First-principles data

DFT-HSE06 predicts that a Be substitutional on Si paired with H at an interstitial site in 4H-CSi (Si k-site, spin moment 1 μB at q = 0, 0 μB at q = -1, not the ground-state structure at q = -1 but a metastable one) has a transition level above valence band (0/-1) of 0.28 eV and a transition level below conduction band (0/-1) of 2.86 eV.
DFT-HSE06 gives amorphous indium zinc oxide (In:Zn = 2:1 in atomic ratio) with interstitial oxygen (mean over 3 sites with 3 In around the defect's anion, Fermi level at the conduction band minimum, against ½O2) (remark: a learned potential made the glass; not checked against measurements, and a related check on crystals missed) a formation energy (charge -2) of -0.43 eV.